First-principles data

* Cl$_{4}$MgSr [I4$_{1}$/a], (001) surface plane: DFT (r2SCAN) surface formation energy 0.3 J/m²
* BiCl$_{2}$NdO$_{2}$ [P4mm], (103) surface plane: DFT (r2SCAN) surface formation energy 0.6 J/m²
* MgGaF5 [C2/c], (100) surface: DFT (r2SCAN) (remark: perhaps lowered by a distortion) surface formation energy 0.6 J/m²
* Ga$_{2}$O$_{4}$Sr [P2$_{1}$/c], (100) surface plane: DFT (r2SCAN) surface formation energy 1.1 J/m²
* GaNV$_{3}$ [Cmcm], (130) surface plane: DFT (r2SCAN) surface formation energy 1.8 J/m²
* RuSiTi [Ima2], (101) surface plane: DFT (r2SCAN) surface formation energy 2.2 J/m²
* Ag$_{3}$Hf [P4/nmm], (001) surface plane: DFT (r2SCAN) surface formation energy 0.9 J/m²
* AlN$_{2}$Zr$_{4}$ [Cmcm], (023) surface plane: DFT (r2SCAN) surface formation energy 1.9 J/m²
* B$_{4}$CrV [P6/mmm], (10-13) surface plane: DFT (r2SCAN) surface formation energy 2.5 J/m²
* Cl$_{5}$Gd$_{2}$I [Amm2], (010) surface plane: DFT (r2SCAN) surface formation energy 0.4 J/m²
* CdSeO3 [Pnma], (001) surface: r2SCAN+rVV10 surface formation energy 0.5 J/m²
* tetragonal AgCu2AsTe4 [I-4], (211) surface: r2SCAN+rVV10 surface formation energy 0.4 J/m²
* C$_{3}$Ta$_{2}$V [P-3m1], (01-12) surface plane: DFT (r2SCAN) surface formation energy 1.5 J/m²
* B$_{3}$Cr$_{2}$ [Cmcm], (111) surface plane: DFT (r2SCAN) surface formation energy 2.5 J/m²
* AlFGeSr [P4/nmm], (103) surface plane: DFT (r2SCAN) surface formation energy 0.8 J/m²
* C$_{2}$HfMo [P6$_{3}$/mmc], (10-10) surface plane: DFT (r2SCAN) surface formation energy 2.9 J/m²
* Al$_{3}$F$_{2}$KMg$_{2}$O$_{10}$Si$_{2}$ [C2], (001) surface plane: DFT (r2SCAN) surface formation energy 0.3 J/m²
* Bi$_{5}$S$_{7}$ [C2/m], (101) surface plane: r2SCAN+rVV10 surface formation energy 0.4 J/m²
* scheelite-type LiMo$_{2}$O$_{8}$Y [I-4], (123) surface plane: DFT (r2SCAN) (remark: perhaps lowered by a distortion) surface formation energy 0.7 J/m²
* InO$_{3}$Ta [C2/m], (001) surface plane: r2SCAN+rVV10 (remark: may be polar) surface formation energy 0.8 J/m²
* P$_{6}$Rh$_{7}$Sr$_{2}$ [P-42$_{1}$m], (100) surface plane: DFT (r2SCAN) surface formation energy 1.2 J/m²
* In2SeS2 [I41md], (110) surface: r2SCAN+rVV10 surface formation energy 0.5 J/m²
* epsilon-Ti2N [P42/mnm], (111) surface: DFT (r2SCAN) surface formation energy 2.5 J/m²
* Al$_{2}$MnNi [P4/mmm], (110) surface plane: DFT (r2SCAN) surface formation energy 1.8 J/m²
* AlCuHg$_{2}$Se$_{4}$ [I-4], (102) surface plane: r2SCAN+rVV10 (remark: may be polar) surface formation energy 0.6 J/m²
* Ti4Ni4Si7 [I4/mmm], (110) surface, no spin: DFT (r2SCAN) surface formation energy 2.1 J/m²
* La2Te [Pnma], (100) surface: r2SCAN+rVV10 surface formation energy 0.8 J/m²
* Y5In2O2 [Imma], (001) surface: DFT (r2SCAN) surface formation energy 1.0 J/m²
* monoclinic Ge$_{2}$In$_{2}$O$_{7}$, (20-1) surface plane: DFT (r2SCAN) surface formation energy 1.1 J/m²
* Y4AsS2 [Cmcm], (130) surface: DFT (r2SCAN) surface formation energy 0.9 J/m²
* CoFe$_{4}$Th [P-6m2], (11-22) surface plane: DFT (r2SCAN) surface formation energy 2.1 J/m²
* AgCa$_{3}$Sn$_{3}$ [Imm2], (112) surface plane: DFT (r2SCAN) surface formation energy 0.6 J/m²